Calculated properties

1. Se4O9 in No. 148, -3% biaxial strain in the (0001) plane, other dimensions held: MACE-MPA-0+D3(BJ) (machine-learned potential) (remark: without LO-TO splitting) maximum zone-center phonon frequency (no LO-TO splitting) 720 cm⁻¹
2. Sr3Hf3Sb2P4 in P-1: r²SCAN (remark: without LO-TO splitting) maximum zone-center phonon frequency (no LO-TO splitting) 319 cm⁻¹
3. CdCs2Cl2Br2 in No. 139: GGA-PBEsol (remark: without LO-TO splitting) maximum zone-center phonon frequency (no LO-TO splitting) 212 cm⁻¹
4. ZrOTe in No. 129: PET-OMAD-S (machine-learned potential) (remark: without LO-TO splitting) maximum zone-center phonon frequency (no LO-TO splitting) 531 cm⁻¹
5. Si3C in C2/m, -1.5% biaxial strain in the (001) plane: GGA-PBEsol (remark: without LO-TO splitting) maximum zone-center phonon frequency (no LO-TO splitting) 755 cm⁻¹
6. CsH2I in No. 59: HSE06+D3 (remark: without LO-TO splitting) maximum zone-center phonon frequency (no LO-TO splitting) 4343 cm⁻¹
7. TiWCoCu in Pmmm, -1% uniaxial strain along [001]: MACE-MPA-0 (machine-learned potential) (remark: without LO-TO splitting) maximum zone-center phonon frequency (no LO-TO splitting) 265 cm⁻¹
8. GaIn2N2As in No. 156: GGA-PBEsol (remark: without LO-TO splitting) maximum zone-center phonon frequency (no LO-TO splitting) 581 cm⁻¹
9. NaGeH in P21/m, on the lattice of NaSnH: GGA-PBEsol (remark: without LO-TO splitting) maximum zone-center phonon frequency (no LO-TO splitting) 1581 cm⁻¹
10. BiInO3 in Pna21, +2.4% biaxial strain in the (001) plane: r²SCAN (remark: without LO-TO splitting) maximum zone-center phonon frequency (no LO-TO splitting) 575 cm⁻¹
11. Si2MoVN4 in P3m1: r²SCAN (remark: without LO-TO splitting) maximum zone-center phonon frequency (no LO-TO splitting) 913 cm⁻¹
12. Pb2SiGe3 in P3m1: GGA-PBEsol (remark: without LO-TO splitting) maximum zone-center phonon frequency (no LO-TO splitting) 305 cm⁻¹